Calculated properties

1. orthorhombic SnO (tin monoxide) (Pca21, no. 29): rVV10 calculated bandgap 1.67 eV; vs lab value: SnO (P4/nmm): band gap 0.7 eV (indirect, approximate)
2. cubic TaFeCoSi (tantalum iron cobalt silicide) (F-43m, no. 216): PET-OMat-S (machine-learned potential) softest optical mode frequency at q = 0 (negative if unstable) 193.8 cm^-1
3. MgAgCuIn (F-43m): LDA volume per atom 16.3 Å^3/atom
4. orthorhombic Ag2S (silver sulfide) (Cmcm, no. 63): HSE06 (remark: doubtful: it relaxed to a cell whose proportions differ from the given one's by over 8%) calculated bandgap 1.88 eV; vs lab value: Ag2S (α): band gap 0.9 eV (bulk, approximate)
5. cubic Ba3AlO (barium aluminum oxide) (Pm-3m, no. 221): HSE06 bulk elastic modulus 35 GPa
6. KNa2As (Fm-3m): SevenNet-l3i5+D3(BJ) (machine-learned potential) volume per atom 24.0 Å^3/atom
7. orthorhombic Cu2PtAl3 intermetallic (Cmmm, no. 65): r2SCAN+SOC D(E) averaged from about 0.2 eV below to about 0.2 eV above EF 0.252 states/eV per atom
8. tetragonal PdNiGa2 intermetallic (P4/mmm, no. 123): r2SCAN D(E) averaged from about 0.2 eV below to about 0.2 eV above EF 0.395 states/eV per atom, ⟨vF⟩ 7.348 10⁵ m/s, unscreened plasma energy averaged over polarisation directions 7.072 eV, unscreened plasma energy in the basal plane 7.128 eV, intraband plasma energy for polarisation parallel to the c axis 6.960 eV, orientationally averaged ρλ figure of merit 8.183 10⁻¹⁶ Ω m²